We ran HSE06 on the (001) face of Hf4NO (space group P21/c, #14) (14.0 Å slab) and found that its calculated band gap Eg is 0.0 eV.

When the (010) face of paolovite (Pd2Sn) (8.7 Å slab) is calculated with r²SCAN-L, the calculated band gap Eg is 0.0 eV. Measurements on bulk Pd2Sn (C37, Pnma) find a band gap of 0 eV (a metal, no gap).

We ran r2SCAN on the (010) face of ClCsO2Rb (space group Cm, #8) (7.3 Å slab) and found that its calculated band gap Eg is 0.0 eV.

We ran HSE06 on the (110) face of AlCuIrZr (space group F-43m, #216) (8.9 Å slab) and found that its calculated band gap Eg is 0.0 eV.

We ran optB88-vdW on the (100) face of HfIr2Sc (space group I4/mmm, #139) (8.8 Å slab) and found that its calculated band gap Eg is 0.0 eV.

We ran HSE06 on a (001)-oriented slab of CuSn2 (ca. 12 Å thick, outermost tin exchanged for antimony) and found that its calculated band gap Eg is 0.0 eV.

When CrFe4Pt18V (space group I4/mmm, #139) is calculated with PBEsol+DMFT (remark: not the ground state), the calculated band gap Eg is 0.0 eV.

When Al4NiPtRu2 (space group Cmmm, #65) is calculated with PBEsol, the calculated band gap Eg is 0.0 eV.

When a (10-11) film of Fr2BiF6 (about 8 Å thick (on the ordered crystal's own axes)) is calculated with HISS, the calculated band gap Eg is 0.0 eV.

When a (110)-oriented slab of Ca5In4Zn (ca. 8 Å thick, outermost indium exchanged for thallium) is calculated with PBEsol, the calculated band gap Eg is 0.0 eV.

When a free-standing 2D crystal of Hf3Se4Te2 (space group C2/m, #12) (1-layer slab) is calculated with TM (remark: doubtful: the gap is so narrow that the bands may be crossed or inverted), the calculated band gap Eg is 0.1 eV.

When Cd3Se2Te3Zn2 (space group Cm, #8) is calculated with HSE06, the calculated band gap Eg is 1.5 eV.